{"compound": "single gas-phase pair of neutral Ta and Hg atoms", "system": "lowest-energy state found, zero impact parameter, as a function of c.m. collision energy", "method": "scalar-relativistic CCSD(T)", "remark": "not checked against measurements", "distance of closest approach at 300 eV [angstrom]": 1.014}